Simulation summary

Crystal & Case & Method & Remark & Shortest Ru–H bond length [Å] & Ru-H bond length (max) [Å] & Smallest bonded Ru–Ru distance [Å] & max. Ru-Ru bond distance [Å] & Substrate–adsorbate bond distance d(Ru–O) [Å] \\
\hline
Ru(0001), with a full layer of H in fcc hollows & surface Ru atom (bonded to 2 H and 9 Ru, and to O of the adsorbate; level with the adsorbate-free surface's top heavy atom) beside reacted AlMe2(OiPr) (split into C4H10AlO (on Ru) and CH4 (with H from the slab, with no bond to the surface)), coverage 0.99 per nm² & r2SCAN+rVV10 & other products may be lower & 1.96 & 1.97 & 2.65 & 2.73 & 2.31 \\